Calculated properties

According to r2SCAN, InTlS (Cmcm, No. 63) (-1.6% biaxial strain in the (001) plane) has a DOS within ~0.2 eV of EF of 0.177 states/eV per atom, a strain energy Es of 3.592 meV/atom and a mean in-plane stress σ∥ (positive = tensile) of -1.295 GPa.
At the LDA level, CuZrSn (P63mc) shows a DOS within ~0.2 eV of EF of 0.425 states/eV per atom.
According to HSE06, ZrMo2O8 (zirconium(IV) molybdate) (C2/c, No. 15) (+1% uniaxial strain along [100]) has a theoretical E_gap of 4.36 eV.
According to PET-OMAD-S (machine-learned potential), InSr2Si (Amm2, No. 38) has a bulk modulus B0 of 34 GPa.
At the r2SCAN+D4 level, AlZn3 (C2/m, No. 12) (-1% biaxial strain in the (010) plane) (remark: doubtful: the k-mesh, or the interpolation on it, may be too coarse) shows a strain energy Es of 1.237 meV/atom and a mean in-plane stress σ∥ (positive = tensile) of -1.190 GPa.
At the PBEsol on HSE06 bands+SOC level, half-Heusler IrZrSb (-3.6% biaxial strain in the (001) plane) shows an isotropically averaged hole mobility (T = 300 K) of 375.7 cm²/(V s), a mean in-plane hole mobility at 300 K (plane of strain) of 385.8 cm²/(V s) and a 300 K hole mobility in the direction normal to the strained plane of 355.7 cm²/(V s).
At the r2SCANh level, zinc-blende SrO (F-43m) shows a theoretical E_gap of 3.62 eV. In experiments on SrO (Fm-3m), the band gap is 5.8 eV.
At the PET-OMAD-S (machine-learned potential) level, GeSi4C (Cm, No. 8) shows a bulk modulus B0 of 110 GPa.
At the GW (G₀W₀@HSE06) level, Bi3Ga3Te4Se2 (P-1, No. 2) shows a theoretical E_gap of 0.20 eV.
According to HSE03, Ni4MnSc (F-43m, No. 216) has a cell volume per atom of 13.0 Å^3/atom.
According to HSE06, YSbO4 (I4_1/a, No. 88) (remark: without LO-TO splitting) has a top zone-centre optical mode of 752 cm^-1.
According to HSE06, CsSrBr3 (Pnma) has a cell volume per atom of 40.4 Å^3/atom.